Relaxed structures from a DFT study of interstitial Li at the Ga core of the Lomer edge dislocation in GaAs (F-43m)

They can include metastable forms and reference structures, such as a clean host or a free molecule. Learned potentials proposed many of the starting structures, and made any amorphous part.

The defect in the dipole's cell (As280Ga280Li, net moment 1 μB), relaxed in r2SCAN:
561
Lattice="19.9079 -20.1493 -2.0116 19.9108 20.1493 1.9971 0 0 16.0337" pbc="T T T"
Ga 19.937 -18.003 -0.008
As 22.027 -16.559 -0.009
As 18.073 -16.499 -0.007
Ga 24.434 -12.283 -0.01
Ga 20.445 -12.244 -0.007
Ga 16.546 -12.142 -0.007
Ga 12.631 -11.981 -0.005
As 26.512 -10.891 -0.011
As 18.532 -10.752 -0.007
As 22.458 -10.809 -0.008
As 10.615 -10.675 -0.004
As 14.638 -10.679 -0.006
Ga 8.629 -6.682 -0.003
Ga 12.601 -6.681 -0.005
Ga 16.505 -6.566 -0.006
Ga 20.379 -6.478 -0.008
Ga 24.391 -6.469 -0.01
Ga 28.48 -6.387 -0.011
Ga 32.571 -6.387 -0.012
As 10.615 -5.37 -0.004
As 6.726 -5.227 -0.003
As 14.505 -5.227 -0.005
As 18.362 -5.04 -0.008
As 22.327 -5.029 -0.009
As 26.366 -4.978 -0.009
As 34.684 -4.978 -0.014
As 30.525 -4.867 -0.011
Ga 9.372 -1.268 -0.03
Ga 11.86 -1.269 -0.03
Ga 5.525 -0.833 -0.002
Ga 15.705 -0.832 -0.006
Ga 1.526 -0.745 -0.001
Ga 19.706 -0.745 -0.008
Ga 23.739 -0.699 -0.008
Ga 37.313 -0.699 -0.015
Ga 27.809 -0.625 -0.01
Ga 33.241 -0.624 -0.012
As 19.546 -19.402 1.997
Ga 18.296 -15.089 1.998
Ga 22.253 -15.139 1.997
As 20.331 -13.664 1.997
As 24.341 -13.734 1.996
As 16.475 -13.517 1.998
Ga 18.535 -9.36 1.997
Ga 22.463 -9.364 1.996
Ga 26.506 -9.4 1.994
Ga 10.615 -9.336 2
Ga 14.63 -9.336 1.999
As 8.605 -8.02 2.001
As 12.625 -8.02 1.999
As 16.58 -7.933 1.999
As 20.475 -7.9 1.997
As 24.471 -7.93 1.995
As 28.51 -7.885 1.993
Ga 10.615 -4.043 2
Ga 6.826 -3.87 2.001
Ga 14.406 -3.871 1.999
Ga 18.178 -3.632 1.997
Ga 22.143 -3.598 1.996
Ga 26.233 -3.52 1.995
Ga 34.818 -3.52 1.991
Ga 30.526 -3.368 1.993
As 8.789 -2.524 2
As 12.443 -2.526 2
As 5.107 -2.22 2.003
As 16.124 -2.219 1.998
As 20.058 -2.148 1.997
As 24.067 -2.119 1.997
As 36.984 -2.118 1.989
As 28.224 -2.018 1.994
As 32.825 -2.018 1.992
Li 10.617 0.306 1.999
Ga 8.066 1.93 2.002
Ga 13.166 1.93 1.999
Ga 4.021 2.095 2.004
Ga 17.212 2.095 1.997
Ga 21.204 2.146 1.997
Ga 25.123 2.21 1.995
Ga 35.929 2.21 1.991
Ga 28.792 2.676 1.995
Ga 32.259 2.676 1.991
As 10.616 3.102 2
As 6.188 3.499 2.002
As 15.044 3.498 1.999
As 19.114 3.59 1.999
As 23.068 3.649 1.996
As 26.771 3.932 1.995
As 34.28 3.932 1.991
As 30.526 4.275 1.993
Ga 8.603 7.718 2.001
Ga 12.631 7.718 2
Ga 16.708 7.865 1.999
Ga 20.697 7.905 1.997
Ga 24.594 8.007 1.996
Ga 28.51 8.168 1.994
As 10.617 9.239 2
As 14.629 9.258 2
As 18.684 9.34 1.998
As 22.609 9.397 1.996
As 26.503 9.469 1.995
Ga 24.637 13.584 1.995
Ga 16.752 13.68 1.999
Ga 20.763 13.671 1.997
As 18.815 15.121 1.998
As 22.779 15.109 1.995
Ga 19.944 -18.002 4.001
As 22.039 -16.563 4
As 18.077 -16.5 4.002
Ga 24.432 -12.282 4.001
Ga 20.444 -12.243 4.002
Ga 16.546 -12.142 4.002
Ga 12.631 -11.981 4.004
As 26.512 -10.891 3.997
As 18.532 -10.752 4.002
As 22.457 -10.808 4.001
As 10.615 -10.675 4.005
As 14.638 -10.679 4.003
Ga 8.629 -6.682 4.006
Ga 12.601 -6.681 4.003
Ga 16.505 -6.566 4.003
Ga 20.379 -6.478 4.001
Ga 24.391 -6.469 3.999
Ga 28.48 -6.387 3.998
Ga 32.571 -6.387 3.997
As 10.615 -5.37 4.005
As 6.726 -5.227 4.005
As 14.505 -5.227 4.003
As 18.362 -5.04 4.003
As 22.327 -5.029 4
As 26.366 -4.978 4
As 34.684 -4.978 3.995
As 30.525 -4.867 3.997
Ga 9.372 -1.268 4.03
Ga 11.86 -1.269 4.03
Ga 5.526 -0.832 4.007
Ga 15.705 -0.832 4.003
Ga 1.526 -0.745 4.009
Ga 19.706 -0.745 4.002
Ga 23.739 -0.699 4.001
Ga 37.313 -0.699 3.994
Ga 27.809 -0.625 3.998
Ga 33.241 -0.624 3.997
As 7.736 0.527 4.011
As 13.495 0.527 4.008
As 3.665 0.697 4.011
As 17.566 0.697 4.004
As 21.594 0.746 4.002
As 25.62 0.828 4
As 35.432 0.829 3.995
As 29.282 1.339 3.999
As 31.769 1.339 3.996
Ga 10.617 4.628 4.022
Ga 6.399 4.923 4.021
Ga 14.834 4.923 4.017
Ga 18.888 5.01 4.005
Ga 22.845 5.06 4.001
Ga 26.679 5.303 3.999
Ga 34.372 5.303 3.996
Ga 30.526 5.573 3.997
As 8.585 6.208 4.005
As 12.648 6.208 4.003
As 16.8 6.414 4.006
As 20.81 6.485 4.001
As 24.665 6.632 4
As 28.517 6.835 3.998
As 32.535 6.836 3.997
Ga 10.617 10.746 4.005
Ga 14.637 10.749 4.005
Ga 18.679 10.785 4.002
Ga 22.607 10.79 4.001
Ga 26.511 10.813 3.999
As 16.67 12.219 4.003
As 20.666 12.249 4.001
As 24.562 12.216 3.999
As 12.632 12.264 4.004
Ga 22.964 16.517 4.001
Ga 18.999 16.552 4.002
As 21.084 18.001 4.001
As 19.549 -19.402 6.005
Ga 18.297 -15.089 6.006
Ga 22.256 -15.139 6.004
As 20.332 -13.665 6.006
As 24.345 -13.739 6.002
As 16.476 -13.518 6.006
Ga 18.534 -9.359 6.006
Ga 22.462 -9.364 6.005
Ga 26.506 -9.4 6.002
Ga 10.615 -9.334 6.009
Ga 14.629 -9.335 6.007
As 8.605 -8.019 6.011
As 12.625 -8.018 6.009
As 16.579 -7.932 6.008
As 20.475 -7.9 6.006
As 24.471 -7.93 6.003
As 28.51 -7.885 6.002
Ga 10.615 -4.048 6.013
Ga 6.833 -3.862 6.004
Ga 14.398 -3.862 6.002
Ga 18.173 -3.628 6.007
Ga 22.142 -3.597 6.004
Ga 26.232 -3.52 6.004
Ga 34.818 -3.52 6
Ga 30.526 -3.368 6.002
As 8.798 -2.521 6.029
As 12.433 -2.523 6.028
As 5.111 -2.215 6.015
As 16.12 -2.214 6.01
As 20.056 -2.148 6.006
As 24.066 -2.119 6.006
As 36.984 -2.118 5.998
As 28.224 -2.018 6.002
As 32.826 -2.018 6.001
Ga 8.183 1.919 6.017
Ga 13.05 1.918 6.015
Ga 4.046 2.101 6.015
Ga 17.186 2.101 6.008
Ga 21.197 2.146 6.006
Ga 25.12 2.21 6.004
Ga 35.932 2.211 5.999
Ga 28.792 2.676 6.003
Ga 32.259 2.676 6
As 10.616 3.101 6.017
As 6.237 3.467 6.012
As 14.995 3.467 6.009
As 19.101 3.586 6.008
As 23.064 3.648 6.005
As 26.769 3.932 6.004
As 34.282 3.932 6
As 30.526 4.274 6.002
Ga 8.603 7.718 6.011
Ga 12.631 7.718 6.01
Ga 16.71 7.866 6.01
Ga 20.697 7.906 6.006
Ga 24.594 8.007 6.005
Ga 28.51 8.168 6.003
As 10.617 9.239 6.009
As 14.63 9.258 6.008
As 18.684 9.341 6.007
As 22.609 9.398 6.005
As 26.503 9.47 6.004
Ga 24.637 13.584 6.004
Ga 16.752 13.68 6.007
Ga 20.763 13.671 6.006
As 18.815 15.121 6.007
As 22.779 15.109 6.006
Ga 19.945 -18.001 8.009
As 22.04 -16.563 8.008
As 18.077 -16.501 8.01
Ga 24.434 -12.285 8.007
Ga 20.445 -12.243 8.01
Ga 16.546 -12.142 8.01
Ga 12.631 -11.98 8.012
As 26.511 -10.89 8.006
As 18.532 -10.751 8.011
As 22.458 -10.81 8.009
As 10.615 -10.674 8.014
As 14.638 -10.679 8.011
Ga 8.628 -6.677 8.014
Ga 12.602 -6.677 8.012
Ga 16.501 -6.561 8.01
Ga 20.377 -6.475 8.009
Ga 24.39 -6.469 8.007
Ga 28.479 -6.387 8.006
Ga 32.571 -6.387 8.005
As 10.615 -5.368 8.02
As 6.728 -5.219 8.012
As 14.503 -5.219 8.01
As 18.36 -5.038 8.011
As 22.326 -5.028 8.009
As 26.366 -4.978 8.008
As 34.684 -4.978 8.004
As 30.525 -4.867 8.006
Ga 9.4 -1.22 8.024
Ga 11.832 -1.221 8.024
Ga 5.543 -0.82 8.018
Ga 15.688 -0.819 8.013
Ga 1.531 -0.742 8.017
Ga 19.701 -0.742 8.01
Ga 23.737 -0.698 8.01
Ga 37.314 -0.698 8.002
Ga 27.809 -0.625 8.007
Ga 33.241 -0.624 8.005
As 7.742 0.533 8.015
As 13.489 0.533 8.013
As 3.671 0.697 8.017
As 17.56 0.697 8.011
As 21.592 0.747 8.01
As 25.619 0.828 8.008
As 35.433 0.829 8.004
As 29.281 1.339 8.007
As 31.769 1.339 8.004
Ga 10.617 4.639 8.019
Ga 6.403 4.913 8.016
Ga 14.83 4.913 8.013
Ga 18.885 5.009 8.012
Ga 22.844 5.06 8.009
Ga 26.679 5.303 8.008
Ga 34.372 5.303 8.004
Ga 30.526 5.573 8.006
As 8.582 6.211 8.014
As 12.651 6.211 8.013
As 16.796 6.41 8.012
As 20.809 6.484 8.01
As 24.664 6.631 8.009
As 28.516 6.835 8.007
As 32.535 6.836 8.005
Ga 10.617 10.746 8.014
Ga 14.637 10.749 8.013
Ga 18.679 10.785 8.012
Ga 22.608 10.791 8.009
Ga 26.512 10.814 8.008
As 16.67 12.219 8.011
As 20.666 12.249 8.011
As 24.563 12.217 8.009
As 12.632 12.264 8.013
Ga 22.969 16.521 8.01
Ga 19 16.552 8.011
As 21.085 18.001 8.011
As 19.549 -19.402 10.013
Ga 18.297 -15.089 10.014
Ga 22.256 -15.139 10.011
As 20.332 -13.665 10.014
As 24.345 -13.739 10.011
As 16.476 -13.518 10.015
Ga 18.532 -9.357 10.014
Ga 22.462 -9.363 10.012
Ga 26.505 -9.399 10.01
Ga 10.615 -9.332 10.017
Ga 14.63 -9.334 10.015
As 8.604 -8.018 10.018
As 12.626 -8.017 10.016
As 16.577 -7.929 10.015
As 20.474 -7.899 10.013
As 24.471 -7.93 10.012
As 28.51 -7.885 10.01
Ga 10.615 -4.027 10.017
Ga 6.839 -3.859 10.018
Ga 14.393 -3.86 10.016
Ga 18.17 -3.625 10.014
Ga 22.14 -3.596 10.012
Ga 26.232 -3.52 10.012
Ga 34.819 -3.519 10.008
Ga 30.526 -3.368 10.01
As 8.79 -2.511 10.017
As 12.441 -2.512 10.017
As 5.114 -2.214 10.019
As 16.117 -2.213 10.015
As 20.055 -2.147 10.014
As 24.065 -2.118 10.014
As 36.985 -2.118 10.006
As 28.224 -2.018 10.011
As 32.826 -2.018 10.009
Ga 8.181 1.918 10.018
Ga 13.051 1.918 10.016
Ga 4.049 2.102 10.02
Ga 17.183 2.102 10.014
Ga 21.196 2.147 10.014
Ga 25.12 2.21 10.012
Ga 35.932 2.211 10.008
Ga 28.792 2.676 10.012
Ga 32.259 2.676 10.008
As 10.616 3.105 10.017
As 6.238 3.469 10.019
As 14.994 3.469 10.016
As 19.1 3.585 10.016
As 23.063 3.648 10.013
As 26.769 3.931 10.012
As 34.282 3.931 10.008
As 30.526 4.274 10.01
Ga 8.601 7.719 10.018
Ga 12.632 7.719 10.017
Ga 16.708 7.863 10.016
Ga 20.697 7.906 10.014
Ga 24.594 8.007 10.013
Ga 28.51 8.168 10.011
As 10.617 9.239 10.017
As 14.63 9.259 10.017
As 18.683 9.339 10.015
As 22.609 9.398 10.014
As 26.502 9.47 10.012
Ga 24.642 13.589 10.011
Ga 16.752 13.681 10.016
Ga 20.765 13.673 10.014
As 18.816 15.121 10.015
As 22.781 15.111 10.014
Ga 19.944 -18.002 12.016
As 22.039 -16.563 12.015
As 18.077 -16.5 12.018
Ga 24.432 -12.282 12.013
Ga 20.444 -12.243 12.017
Ga 16.546 -12.142 12.018
Ga 12.631 -11.98 12.02
As 26.512 -10.891 12.015
As 18.531 -10.751 12.017
As 22.457 -10.808 12.016
As 10.615 -10.674 12.02
As 14.638 -10.678 12.019
Ga 8.628 -6.678 12.022
Ga 12.603 -6.677 12.02
Ga 16.5 -6.561 12.02
Ga 20.377 -6.476 12.017
Ga 24.39 -6.468 12.016
Ga 28.479 -6.387 12.014
Ga 32.571 -6.387 12.013
As 10.615 -5.369 12.014
As 6.728 -5.219 12.024
As 14.503 -5.219 12.022
As 18.36 -5.038 12.017
As 22.326 -5.028 12.016
As 26.366 -4.978 12.016
As 34.684 -4.978 12.012
As 30.525 -4.867 12.014
Ga 9.4 -1.22 12.01
Ga 11.832 -1.221 12.01
Ga 5.543 -0.82 12.021
Ga 15.688 -0.82 12.017
Ga 1.531 -0.742 12.024
Ga 19.701 -0.742 12.017
Ga 23.737 -0.698 12.018
Ga 37.314 -0.698 12.01
Ga 27.809 -0.625 12.015
Ga 33.241 -0.624 12.013
As 7.742 0.533 12.022
As 13.489 0.533 12.019
As 3.671 0.697 12.024
As 17.56 0.697 12.017
As 21.592 0.746 12.018
As 25.619 0.828 12.016
As 35.433 0.829 12.012
As 29.281 1.339 12.016
As 31.769 1.339 12.012
Ga 10.616 4.639 12.015
Ga 6.403 4.913 12.021
Ga 14.83 4.913 12.018
Ga 18.885 5.009 12.019
Ga 22.844 5.06 12.017
Ga 26.679 5.303 12.016
Ga 34.372 5.303 12.012
Ga 30.526 5.573 12.014
As 8.582 6.211 12.021
As 12.651 6.211 12.02
As 16.796 6.409 12.021
As 20.809 6.484 12.018
As 24.664 6.631 12.017
As 28.516 6.835 12.015
As 32.535 6.836 12.013
Ga 10.617 10.746 12.021
Ga 14.637 10.749 12.021
Ga 18.68 10.785 12.018
Ga 22.609 10.793 12.017
Ga 26.512 10.814 12.016
As 16.671 12.219 12.02
As 20.667 12.25 12.018
As 24.564 12.221 12.016
As 12.632 12.264 12.021
Ga 22.972 16.524 12.017
Ga 19.002 16.553 12.019
As 21.086 18.002 12.018
As 19.546 -19.402 14.021
Ga 18.296 -15.089 14.022
Ga 22.253 -15.139 14.018
As 20.331 -13.664 14.021
As 24.341 -13.734 14.017
As 16.475 -13.517 14.023
Ga 18.534 -9.359 14.022
Ga 22.463 -9.364 14.021
Ga 26.506 -9.4 14.018
Ga 10.615 -9.334 14.025
Ga 14.629 -9.335 14.024
As 8.605 -8.019 14.025
As 12.625 -8.018 14.023
As 16.579 -7.932 14.023
As 20.475 -7.9 14.021
As 24.471 -7.93 14.02
As 28.51 -7.885 14.019
Ga 10.615 -4.049 14.021
Ga 6.833 -3.861 14.032
Ga 14.398 -3.861 14.03
Ga 18.173 -3.628 14.022
Ga 22.142 -3.597 14.02
Ga 26.232 -3.52 14.02
Ga 34.818 -3.52 14.016
Ga 30.526 -3.368 14.018
As 8.798 -2.522 14.005
As 12.433 -2.523 14.006
As 5.111 -2.215 14.024
As 16.12 -2.214 14.02
As 20.056 -2.148 14.021
As 24.066 -2.119 14.022
As 36.984 -2.118 14.014
As 28.224 -2.018 14.019
As 32.826 -2.018 14.017
Ga 8.183 1.919 14.02
Ga 13.05 1.918 14.017
Ga 4.046 2.101 14.026
Ga 17.186 2.1 14.02
Ga 21.197 2.146 14.022
Ga 25.12 2.21 14.021
Ga 35.932 2.21 14.016
Ga 28.792 2.676 14.02
Ga 32.259 2.676 14.016
As 10.616 3.101 14.017
As 6.237 3.467 14.026
As 14.995 3.467 14.023
As 19.101 3.585 14.023
As 23.064 3.648 14.021
As 26.769 3.931 14.02
As 34.282 3.932 14.016
As 30.526 4.274 14.018
Ga 8.603 7.718 14.024
Ga 12.631 7.718 14.024
Ga 16.71 7.866 14.022
Ga 20.698 7.906 14.021
Ga 24.595 8.007 14.021
Ga 28.51 8.169 14.019
As 10.617 9.239 14.026
As 14.63 9.258 14.026
As 18.684 9.341 14.022
As 22.61 9.398 14.02
As 26.503 9.47 14.02
Ga 24.641 13.588 14.021
Ga 16.753 13.681 14.024
Ga 20.765 13.673 14.022
As 18.816 15.121 14.023
As 22.781 15.11 14.02
As 7.736 0.527 16.026
As 13.495 0.527 16.023
As 3.665 0.697 16.03
As 17.566 0.697 16.024
As 21.594 0.746 16.026
As 25.62 0.828 16.025
As 35.432 0.829 16.02
As 29.282 1.339 16.024
As 31.769 1.339 16.021
Ga 10.617 4.629 16.012
Ga 6.399 4.923 16.017
Ga 14.834 4.923 16.014
Ga 18.888 5.01 16.026
Ga 22.845 5.06 16.025
Ga 26.679 5.303 16.024
Ga 34.372 5.303 16.02
Ga 30.526 5.573 16.022
As 8.584 6.209 16.031
As 12.649 6.208 16.03
As 16.8 6.414 16.027
As 20.81 6.485 16.025
As 24.665 6.631 16.025
As 28.517 6.836 16.023
As 32.535 6.836 16.021
Ga 10.617 10.746 16.029
Ga 14.637 10.749 16.029
Ga 18.679 10.785 16.027
Ga 22.607 10.79 16.025
Ga 26.512 10.814 16.024
As 16.67 12.219 16.028
As 20.666 12.249 16.026
As 24.562 12.217 16.024
As 12.632 12.264 16.03
Ga 22.969 16.521 16.025
Ga 19.001 16.552 16.027
As 21.086 18.001 16.025
